AM05 gives CdZnSnGeO6 in R3 (remark: doubtful: it includes the strain energy of another functional's geometry) an enthalpy of mixing ΔH_mix from the R3 end members CdZnSn₂O₆ and CdZnGe₂O₆ of 5.399 meV per atom.